a mean-field microkinetic model on RPBE//rev-vdW-DF2 (worse than guessing on published processes) gives thermal ALD of nickel on Ni(111) from (η5-cyclopentadienyl)nitrosylnickel, then (CH$_{3}$)$_{3}$CNH$_{2}$ (doses: 10 Pa for 2 s then 100 Pa for 10 s, with 5 s purges) (remark: this model missed its lab check; the model has no sink for the precursor's carbon, so any that stays limits growth; no growth of Ni, with solid C favoured; that may be false, as this functional puts deposition too far uphill) a net Ni growth per cycle (100 °C) of 0.00 atoms/nm², a net Ni growth per cycle (200 °C) of 0.00 atoms/nm² and a net Ni growth per cycle (300 °C) of 0.00 atoms/nm². a mean-field microkinetic model on optB88-vdW//rev-vdW-DF2 (worse than guessing on published processes) gives thermal ALD of Ni2Si on Ni-terminated δ-Ni2Si(100) (axes b < a < c) from NiCp2, then Si2H6 (doses: 10 Pa for 2 s then 100 Pa for 10 s, with 5 s purges) (remark: this model missed its lab check; the model has no sink for the precursor's carbon, so any that stays limits growth; saturation is unsure, as dense layers rebuild the surface; no growth of Ni2Si; that may be false, as this functional puts deposition too far uphill) a net Ni growth per cycle (100 °C) of 0.00 atoms/nm² and a net Si growth per cycle (100 °C) of 0.00 atoms/nm². a mean-field microkinetic model on RPBE//rev-vdW-DF2 (worse than guessing on published processes) predicts that NiSi$_{2}$ grown by thermal ALD on Si-terminated NiSi$_{2}$(111) with the pulse sequence (EtCp)2Ni → SiH$_{3}$CH$_{3}$ (doses: 10 Pa for 2 s then 100 Pa for 10 s, with 5 s purges) (remark: this model missed its lab check; growth from the precursor alone may be false; the model has no sink for the precursor's carbon, so any that stays limits growth; saturation is unsure, as dense layers rebuild the surface; no growth of NiSi2; that may be false, as this functional puts deposition too far uphill) has a net Ni growth per cycle (400 °C) of 0.00 atoms/nm² and a net Si growth per cycle (400 °C) of 0.00 atoms/nm². a mean-field microkinetic model on RPBE//rev-vdW-DF2 (worse than guessing on published processes) gives thermal ALD of NiSi on Ni/Si-terminated NiSi(010) (axes b < a < c) from Ni(CO)$_{4}$, then SiH$_{2}$Cl$_{2}$ (doses: 10 Pa for 2 s then 100 Pa for 10 s, with 5 s purges) (remark: this model missed its lab check; growth from the precursor alone may be false; the model has no sink for the precursor's carbon, so any that stays limits growth; saturation is unsure, as dense layers rebuild the surface; no growth of NiSi; that may be false, as this functional puts deposition too far uphill) a net Ni growth per cycle (200 °C) of 0.12 atoms/nm² and a net Si growth per cycle (200 °C) of 0.061 atoms/nm².